First-principles data

An inhibitor layer of 1,3-dimethylimidazol-2-ylidene (bound by IMe → C5H7N2* + ½ H2) on pristine Ru(0001) (1.57 nm² cell) was studied in r²SCAN+rVV10 (remark: this method missed its lab check on layers' densities and losses), where its differential adsorption reaction energy per molecule, 0 → 0.6 molecules/nm² (negative = exothermic) equals -2.67 eV, its differential adsorption reaction energy per molecule, 0.6 → 1.3 molecules/nm² (negative = exothermic) equals -2.53 eV, its differential adsorption reaction energy per molecule, 1.3 → 1.9 molecules/nm² (negative = exothermic) equals -2.31 eV, its differential adsorption reaction energy per molecule, 1.9 → 2.5 molecules/nm² (negative = exothermic) equals -2.26 eV, its differential adsorption reaction energy per molecule, 2.5 → 3.2 molecules/nm² (negative = exothermic) equals -2.04 eV and its differential adsorption reaction energy per molecule, 3.2 → 3.8 molecules/nm² (negative = exothermic) equals -0.92 eV.
An ordered monolayer of the silanetriol C6H8O3Si (O-H* + R-Si(OH)3 → O-Si(OH)2R* + H2O, R = phenyl) on hydroxylated α-Al2O3(0001), with 15.3 bridging OH per nm² was studied in rev-vdW-DF2 (remark: not checked against measurements; the silanes aren't cross-linked; a small difference, which magnifies errors), where its ΔE per added molecule (3.41 → 5.11 molecules/nm², ΔE < 0 favorable) equals 1.9 eV.
Within rev-vdW-DF2//r²SCAN+rVV10, an inhibitor layer of benzenethiol (bound by PhSH → C6H5* + S* + ½ H2) on pristine W(110) (1.48 nm² cell) (remark: r2SCAN+rVV10 missed its lab check on layers' densities and losses; the first product reacted further; this form may be reached only by further steps) is found to have a differential adsorption reaction energy per molecule, 0 → 0.7 molecules/nm² (negative = exothermic) of -5.36 eV, a differential adsorption reaction energy per molecule, 0.7 → 1.3 molecules/nm² (negative = exothermic) of -5.47 eV, a differential adsorption reaction energy per molecule, 1.3 → 2 molecules/nm² (negative = exothermic) of -4.55 eV and a differential adsorption reaction energy per molecule, 2 → 2.7 molecules/nm² (negative = exothermic) of -2.56 eV.
Within optB88-vdW on rev-vdW-DF2 geometries, an ordered monolayer of the thiol C6HF5S (R-SH → RS* + ½ H2, R = pentafluorophenyl) on clean copper (111) surface (remark: not checked against measurements; without the metal adatoms that real thiolates bind; a small difference, which magnifies errors) is found to have a ΔE per added molecule (2.60 → 3.04 molecules/nm², ΔE < 0 favorable) of -2.2 eV and a ΔE per added molecule (3.04 → 3.64 molecules/nm², ΔE < 0 favorable) of -0.7 eV.
Within optB88-vdW//r²SCAN+rVV10, an inhibitor layer of butanethiol (bound by BuSH + Cl* → C4H9S* + HCl) on Cl/Si(100)-(2×1) at one Cl per dimer atom (1.18 nm² cell) (remark: r2SCAN+rVV10 missed its lab check on layers' densities and losses; this layer may not form) is found to have a differential adsorption reaction energy per molecule, 0 → 0.8 molecules/nm² (negative = exothermic) of 0.00 eV, a differential adsorption reaction energy per molecule, 0.8 → 1.7 molecules/nm² (negative = exothermic) of -0.04 eV, a differential adsorption reaction energy per molecule, 1.7 → 2.5 molecules/nm² (negative = exothermic) of -0.18 eV, a differential adsorption reaction energy per molecule, 2.5 → 3.4 molecules/nm² (negative = exothermic) of -0.07 eV, a differential adsorption reaction energy per molecule, 3.4 → 4.2 molecules/nm² (negative = exothermic) of -0.06 eV and a differential adsorption reaction energy per molecule, 4.2 → 5.1 molecules/nm² (negative = exothermic) of 0.21 eV.
Within r²SCAN+rVV10 on rev-vdW-DF2 geometries, an ordered monolayer of the carboxylic acid C9H18O2 (R-COOH → RCOO* + ½ H2, R = octyl) on clean molybdenum (110) surface (remark: not checked against measurements; a small difference, which magnifies errors; at one density or more, a carboxylate has bent over, and binds through its carbon too) is found to have a ΔE per added molecule (3.58 → 4.09 molecules/nm², ΔE < 0 favorable) of -2.4 eV and a ΔE per added molecule (4.09 → 4.77 molecules/nm², ΔE < 0 favorable) of -3.1 eV.
An inhibitor layer of butylphosphonic acid (bound by BuPO3H2 → PC4H10O3* + ½ H2) on pristine Pt(111) (1.67 nm² cell) was studied in r²SCAN+rVV10 (remark: this method missed its lab check on layers' densities and losses), where its differential adsorption reaction energy per molecule, 3.6 → 4.2 molecules/nm² (negative = exothermic) equals -1.85 eV.
An inhibitor layer of 3-hexyne (bound by hexyne → C6H9* + ½ H2) on clean TiN(100) surface (1.78 nm² cell) was studied in RPBE//r²SCAN+rVV10 (remark: r2SCAN+rVV10 missed its lab check on layers' densities and losses; its electronic state is in doubt), where its differential adsorption reaction energy per molecule, 0 → 0.6 molecules/nm² (negative = exothermic) equals 0.43 eV, its differential adsorption reaction energy per molecule, 0.6 → 1.1 molecules/nm² (negative = exothermic) equals 0.58 eV, its differential adsorption reaction energy per molecule, 1.1 → 1.7 molecules/nm² (negative = exothermic) equals 0.65 eV, its differential adsorption reaction energy per molecule, 1.7 → 2.2 molecules/nm² (negative = exothermic) equals 0.73 eV, its differential adsorption reaction energy per molecule, 2.2 → 2.8 molecules/nm² (negative = exothermic) equals 1.74 eV and its differential adsorption reaction energy per molecule, 2.8 → 3.4 molecules/nm² (negative = exothermic) equals 2.61 eV.